Calculated properties

| Crystal | Space group | System | Functional | Remark | Result |
|---|---|---|---|---|---|
| bare Ru(0001) against amorphous Si3N4 having 4.3 NH2 and 4.3 NH sites per nm² | - | initial uptake of bis(ethylcyclopentadienyl)ruthenium after the inhibitor C6H6 (100 Pa; a full layer wherever it stays), partial pressure of the precursor: 10 Pa | transition-state theory on r²SCAN+rVV10 (no better than guessing on published processes) | this method missed its lab check on sticking probabilities; first steps on ideal surfaces, not a film's selectivity; one patch of a glass that a learned potential made; the slab has a lower form; this approach missed its lab check on selectivity; uptake on Ru(0001) is rough; uptake on Si3N4 is rough | log10(R_Ru(0001)/R_Si3N4) for uptake at 150 °C 10.4; log10(R_Ru(0001)/R_Si3N4) for uptake at 250 °C 8.4 |
| the reaction Hf(NH3)Br4* → Hf(NH3)Br3* + Br* on Hf/N-terminated HfN(100) | - | - | RPBE//rev-vdW-DF2 | the program warned about an electronic state | activation energy from the adsorbed reactant 0.73 eV |
| HfOs | Pm-3m | r2SCAN structure | PBEsol + Boltzmann transport with a constant mean free path | the same calculation in r2SCAN missed its lab check | ordinary Hall coefficient for ωcτ ≪ 1 at 295 K (RH < 0 for electrons) 4.56 ×10⁻¹⁰ m³/C |
| a-SiO2 with OH:Si = 1:6 (Si36O75H6 cell) | - | reaction Si-OH + H2O → Si-OH + H2O of one molecule with one Si-OH bond, one 1.62 Å bond screened for low product energy, nearest neighbours 4 O for the attacked Si and 1 H plus 1 Si for the leaving O, whose bond angle is 116° | r²SCAN+rVV10 | this method missed its lab check on reaction energies; the glass is a bond-switching model; an exchange, so it measures only a rearrangement of the glass | reaction energy (relative to the gas-phase molecule and pristine glass, by-product in the gas phase, negative if exothermic) -0.05 eV |